First-principles data

Within LDA, layered hexagonal (held flat) AlN with Mg on 25% of the cation sites and Hf on 25% of the cation sites, with the dopants confined to every second basal plane (no external stress, supercell composition Al24Mg12Hf12N48) (remark: not checked against measurements) is found to have a ΔE relative to wurtzite of 21.5 meV per formula unit.

Within PBEsol on HSE06 geometries, magnesium-site gallium complexed with magnesium-site gallium in rock-salt magnesium oxide (charge +1, spin 1/2, about C2v symmetry, nucleus: O with 1 Ga at 2.07 Å and 5 Mg at 2.09 to 2.13 Å, 2.07 Å from the atom with the most spin, mean of 2 alike) (remark: this charge is never the stable one) is found to have an isotropic hyperfine parameter a for ¹⁷O of -103 MHz, an electron–nuclear dipolar coupling constant T for ¹⁷O (A∥ = A_iso + 2T) of -8.25 MHz, an oxygen-17 quadrupole coupling constant (QCC) of -1.98 MHz and a ∫(ρ↑ − ρ↓) dV over the atom's Voronoi cell of 0.062 electrons.

Within RPBE//rev-vdW-DF2, the elementary step MoF6* + B* ⟶ MoF5* + BF* on B-precovered Mo(321) at 16.2 B per nm² (1.11 nm² of surface per periodic cell) (remark: the search may have missed a lower arrangement of the layer) is found to have a ΔE‡ from the separately adsorbed reactants of 1.17 eV.

Within r2SCAN molecular dynamics, the recoil ejection of Cl from the surface of chlorinated m-HfO2(-111) with 2.3 singly coordinated and 6.9 bridging Cl per nm² (Cl atom 0.47 Å below the topmost atom, with 3 Cl-Hf bonds to the surface, recoil along the outward surface normal, 1.31 nm² cell, 0 K) (remark: not checked against measurements; the fragment may still share charge with the slab where its flight was stopped; from the kinematics of one elastic head-on hit from behind, so not a sputtering threshold) is found to have a binary-collision lower limit on the He ion energy needed for the threshold recoil of 16.0 eV, a binary-collision lower limit on the Ne ion energy needed for the threshold recoil of 6.32 eV, a binary-collision lower limit on the Ar ion energy needed for the threshold recoil of 5.86 eV, a binary-collision lower limit on the Kr ion energy needed for the threshold recoil of 6.99 eV, a binary-collision lower limit on the Xe ion energy needed for the threshold recoil of 8.72 eV and a threshold electron energy for knock-on ejection of 87.0 keV.

SiH3SiHSiH3 adsorbed on Si-terminated NbSi2(10-12) precovered with 7.8 CH3O per nm² (1.53 nm² cell) was studied in r2SCAN+rVV10//rev-vdW-DF2 (remark: the same calculation in rev-vdW-DF2 missed its lab check on clean surfaces; the surface itself rearranges; the layer rearranges into a higher form than its reference, and a lower one may exist; an adsorbed state may be short-lived), where its coverage-induced change in adsorption energy from the clean surface (positive if weaker) equals 2.38 eV.

Within harmonic transition-state theory on r2SCAN+rVV10//rev-vdW-DF2, the reaction MoO2Br2* → MoO2Br* + Br* on Si-terminated tetragonal MoSi2(112) precovered with 8.1 Cl per nm² (1.24 nm² cell) (remark: the same calculation in rev-vdW-DF2 missed its lab check on clean surfaces' barriers; the surface itself rearranges; an adsorbed state may be short-lived; the layer has a lower arrangement that the search missed; the barrier may be far too high, as the path may not begin at the reactant's lowest pose; the saddle has no imaginary mode on a rigid slab; the layer rearranges into a higher form than its reference, and a lower one may exist; may include a further rebuilding of the surface; may be too fast, as any rise to the separated fragments isn't counted) is found to have a log₁₀ of the forward rate constant k_f (s⁻¹) at 200 °C of -8.4, a log₁₀ of the forward rate constant k_f (s⁻¹) at 300 °C of -5.0 and a log₁₀ of the forward rate constant k_f (s⁻¹) at 400 °C of -2.6.

A C atom (bonded to 3 H and C; one of 8 alike) of intact adsorbed Hf(NEt2)4 on Ru(0001) surface with a 1/4 ML p(2×2) oxygen adlayer in hcp hollow sites (surface coverage 0.57 nm⁻²) was studied in r2SCAN ΔSCF on r2SCAN+rVV10 geometries (remark: not checked against measurements), where its initial-state part of the C 1s shift (relative to C bonded to 3 H and C in gaseous Hf(NEt2)4, after adding the adsorbate-free surface's work function) equals 1.19 eV.

Within PBEsol ΔSCF on HSE06 geometries, an In atom (bonded to 6 O at 2.03 to 2.37 Å; 3.2 Å from the defect's centre; 1.8 Å into the amorphous InGaZnO4 from the interface) at a Ga vacancy with added H (charge -2; 3.0 Å into the amorphous InGaZnO4 from the interface) in a stack of amorphous SiO2/amorphous InGaZnO4 heterostructure (remark: atoms' shifts narrowly missed their lab check; one small model of the interface; includes a wider rearrangement of the stack) is found to have an In 3d BE shift vs. the same atom without the defect of -0.09 eV, an initial-state term of ΔE_B(In 3d) relative to the same atom in the defect-free model of -0.12 eV and a contribution of final-state screening to the indium 3d XPS shift compared with the same atom without the defect of 0.03 eV.

Within HISS, an O vacancy near the SiO2/4H-SiC(11-20) interface (0.0 Å into the amorphous SiO2 from interface 1, total charge +1, reaction: Si-H-Si → Si-Si + H on a nearby anion) (remark: one path at one site in one model; not checked against measurements) is found to have an energy barrier from the initial state to the transition state of 1.99 eV, a reverse energy barrier of 2.00 eV and an E_FS − E_IS of -0.01 eV.

Within r2SCAN molecular dynamics, one impact of a neutral 5 eV Cl atom on free sheet of graphene (θ = 0° from the surface normal, impact parameters b_1 = 1.10 Å and b_2 = 1.11 Å (both top-layer C), T_slab = 0 K, depth = 0 at the topmost host atom, negative above) (remark: one trajectory, not a mean) is found to have a ΔPE at 1.3 fs of -1.13 eV, a ΔPE at 12.2 fs of -1.03 eV, a ΔPE at 24.9 fs of 0.85 eV, a ΔPE at 36.4 fs of 3.12 eV, a ΔPE at 54.5 fs of 1.49 eV and a ΔPE at 80.5 fs of 1.02 eV.

CF3CO* → CCF3* + O* on Ir(100) was studied in rev-vdW-DF2 (remark: this method missed its lab check), where its energy barrier for the surface reaction from the adsorbed initial state equals 0.63 eV.

Within ωB97M-V//ωB97X-D3(BJ), the protonolysis reaction SiH(CH3)3(g) + CH3CH2OH(g) → Si(CH3)3(OCH2CH3)(g) + H2(g) is found to have an Eckart κ(T) for the highest transition state at T = 100 °C of 1.7, an Eckart κ(T) for the highest transition state at T = 200 °C of 1.4, an Eckart κ(T) for the highest transition state at T = 300 °C of 1.2 and an Eckart κ(T) for the highest transition state at T = 400 °C of 1.2.

A C atom (bonded to 3 H and C) of intact adsorbed EtOH on hydroxylated α-Al2O3(0001) (5.1 terminal OH/nm², 5.1 bridging OH/nm²) (surface coverage 0.73 nm⁻²) was studied in HSE06 ΔSCF on r2SCAN+rVV10 geometries (remark: a bond of the surface opens), where its C 1s binding energy (referenced to the vacuum level of the adsorbate-free surface, calibrated to one measured line) equals 291.42 eV.

Germanium diffusion by exchange with a vacancy in WC (tungsten carbide) (P-6m2) (W-site substitutional–vacancy pair, vacancy also on the W site) was studied in PBEsol on r2SCAN geometries (remark: the same calculation in r2SCAN missed its lab check), where its activation energy for diffusion with a frozen-in vacancy concentration equals 2.85 eV.

Within HISS, an O vacancy near the interface of amorphous SiO2 on β-Ga2O3(-201) (5.7 Å into the amorphous SiO2 from interface 1, at a site bonded to 2 Si) (remark: one site in one model; a metastable level in HSE06; not converged with the cell's size; the same calculation in HSE06 missed its lab check) is found to have a defect transition energy (+2/+1) measured upward from the top of the β-Ga2O3 valence band of 3.46 eV.

Within PBE0-D3(BJ)//ωB97X-D3(BJ), the protonolysis reaction TiBr3F(g) + HF(g) → TiBr2F2(g) + HBr(g) (remark: the same calculation in ωB97M-V missed its lab check on activation energies) is found to have an enthalpy of activation at 298 K (singlet pathway, from separated reactants) of 26.0 kJ/mol.

The antimony interstitial in rhombohedral perovskite lanthanum aluminate (at the global minimum of its migration energy profile) was studied in GGA-PBEsol (remark: rough, as the host's stress is far from linear; a rival form or path lies close; not checked against measurements), where its relaxation volume at charge +3, Fermi level at the top of the valence band equals 33.2 Å3 and its relaxation volume (charge state +3, electron reservoir at the CBM) equals 29.7 Å3.

A Si dangling bond (backed by three Si, a model of the Pb1 centre) near the interface of interface model 3 of SiO2 on Si(001) (1.0 Å into the Si from interface 1, total charge 0, reaction: Si-H → H in one of that atom's back bonds) was studied in r²SCAN (remark: one path at one site in one model; the same calculation in HSE06 missed its lab check), where its energy barrier from the initial state to the transition state equals 1.91 eV, its reverse energy barrier equals 0.04 eV and its E_FS − E_IS equals 1.87 eV.

Within PBEsol on rescaled r2SCAN geometries, the sulfur interstitial in MoN (molybdenum mononitride) (Pnma) (S_N plus the kicked-out N atom, p_S2 = 1 bar, competing compounds not considered) (remark: not checked against measurements; the defect's cell may have distorted, which slightly raises its energy; the small cell strains the interstitial, raising its energy) is found to have a log10 of the sulfur solubility (atoms per host atom) at 100 °C of -51.6, a log10 of the sulfur solubility (atoms per host atom) at 400 °C of -31.0 and a log10 of the sulfur solubility (atoms per host atom) at 800 °C of -21.3.

Within HSE06 on r2SCAN geometries, a Ga atom (bonded to 4 O; 3.95 Å from the defect) at an O vacancy (charge 0; the missing O was bonded to 2 In, 1 Ga and 1 Zn; nearest metals Zn at 1.7 Å, Ga at 2.0 Å, In at 2.4 Å, In at 2.6 Å and Ga at 3.2 Å) in amorphous In-Ga-Zn oxide (In:Ga:Zn = 4:1:1) (remark: such values missed their lab check; a learned potential made the glass) is found to have a ⁷¹Ga quadrupolar coupling constant C_Q of 9.2 MHz.

the gas-phase reaction InH2(CF3) → InH + CHF3 was studied in transition-state theory on PBE0-D3(BJ) (remark: not checked against measurements), where its log10 k∞ (s⁻¹) at 400 °C equals -2.6.

Within LAK on r2SCAN geometries, an In atom (bonded to 6 O; 3.56 Å from the defect) at an O vacancy holding one H (charge -1; as H on metal; the missing O was bonded to 1 In and 2 Ga; nearest metals In at 1.7 Å, Ga at 1.9 Å, Ga at 2.4 Å, In at 3.2 Å and Ga at 3.4 Å) in amorphous In-Ga-O with In:Ga = 2:1 (remark: such values missed their lab check, which had only other elements; a learned potential made the glass; it may ionize in a larger cell; metals trap two of the electrons, and in HSE06 such forms are almost never as stable as charge +1) is found to have a ¹¹⁵In NMR quadrupolar coupling parameter C_Q of 146 MHz.

Within r2SCAN on HSE06 geometries, the hydrogen interstitial complexed with tin-site zinc in cassiterite (tin dioxide) (charge 0, spin 1/2, about C1 symmetry, nucleus: Sn with 6 O at 2.05 to 2.08 Å, 4.85 Å from the atom with the most spin) (remark: the isotropic part lacks core polarization) is found to have an a_iso(¹¹⁹Sn) of 24.0 MHz and an anisotropic ¹¹⁹Sn hyperfine coupling constant b (A∥ = a + 2b) of -1.08 MHz.

A Zn atom (bonded to 5 O at 2.02 to 2.10 Å) in amorphous In-Zn-O with In:Zn = 2:1 (pristine, quenched model 3) was studied in LAK on r2SCAN geometries (remark: such values missed their lab check; a learned potential made the glass), where its ⁶⁷Zn C_Q equals 21.3 MHz.